Simulation summary

low-density non-crystalline InGaZnO4 (mass density 4.75 g/cm³), O atom (neighbours In at 2.12 Å (which has 5 O), In at 2.19 Å (5 O), In at 2.38 Å (5 O)), defect-free quenched configuration #3, spectral broadening 1 eV, measured ZnO peak used as the energy calibration standard; LAK with a full core hole on r²SCAN geometries (remark: such values missed their lab check; a learned potential made the glass); rising-edge energy at 0.25 Mb in the O K-edge absorption spectrum: 530.70 eV; centroid energy of the O K-edge absorption spectrum between 528 and 548 eV: 537.55 eV; energy position of peak 1 of 2 in the O K-edge X-ray absorption near-edge structure: 532.6 eV; O K-edge XAS peak position (peak 2 of 2): 537.8 eV